DFT results

Crystal  System  Method  Remark  Mean E_seg per solute atom (vs. most stable site in bulk CuAl₂, negative = bound) [eV]
F at the asymmetric 31° grain boundary (-5 -3 4)/(-3 2 1) in θ-CuAl2  lowest arrangement found, 3.63 solute atoms per nm²  PBEsol  not checked against measurements; the solute changed the boundary's structure; may depend on the cell's size  -0.54